Al3GaP2Sb2 (space group C2) was studied in DFT (LDA) (remark: doubtful: it includes the strain energy of another functional's geometry), where its energy of mixing from Al2PSb and Ga2PSb in the I-42d structure equals 3.030 meV/atom.

AlGaPSb (space group Cc) was studied in MS2 (remark: doubtful: it includes the strain energy of another functional's geometry), where its energy of mixing from Al2PSb and Ga2PSb in the I-42d structure equals 2.196 meV/atom.